Cu in hcp Ru at the symmetric tilt grain boundary with boundary plane (11-21) and rotation axis [1-100], one solute per 0.84 nm² of boundary area; r²SCAN (remark: this method missed its lab check); solute segregation energy to the lowest-energy site from a substitutional site in bulk Ru (negative if bound): -0.54 eV